DFT results

We ran HISS on the N_O substitutional defect near the Al<sub>2</sub>O<sub>3</sub>/Al<sub>0.25</sub>Ga<sub>0.75</sub>N(0001) interface (4.5 Å into the amorphous Al2O3 from interface 2, the N face, (000-1), of Al0.25Ga0.75N against Al2O3, at a site bonded to 3 Al) (remark: one site in one model; shallow levels aren't counted) and found that its stable charge state q at E<sub>F</sub> = E<sub>V</sub> (Al<sub>0.25</sub>Ga<sub>0.75</sub>N) is 1 e and its stable charge state at the CBM of Al<sub>0.25</sub>Ga<sub>0.75</sub>N is -1 e. When Ga on Si's site near the interface of Si3N4 on the polar faces of Al0.25Ga0.75N (5.6 Å into the amorphous Si3N4 from interface 1, the metal face, (0001), of Al0.25Ga0.75N against Si3N4, at a site bonded to 4 N) is calculated with r²SCAN (remark: one site in one model; shallow levels aren't counted; includes a wider rearrangement of the stack), the stable charge state q at E<sub>F</sub> = E<sub>V</sub> (Al<sub>0.25</sub>Ga<sub>0.75</sub>N) is 1 e and the stable charge state at the CBM of Al<sub>0.25</sub>Ga<sub>0.75</sub>N is -1 e. When an N dangling bond (backed by three Ga) with added F near the interface of SiO2 on the polar faces of Al0.25Ga0.75N (1.1 Å into the Al0.25Ga0.75N from interface 2, the N face, (000-1), of Al0.25Ga0.75N against SiO2) is calculated with HSE (remark: one site in one model; shallow levels aren't counted; a lower structure may be missing; the passivant doesn't stay bonded at the defect; the defect moves or rebonds away from this site; the carrier is trapped on other atoms nearby), the stable charge state q at E<sub>F</sub> = E<sub>V</sub> (Al<sub>0.25</sub>Ga<sub>0.75</sub>N) is 1 e and the stable charge state at the CBM of Al<sub>0.25</sub>Ga<sub>0.75</sub>N is -2 e.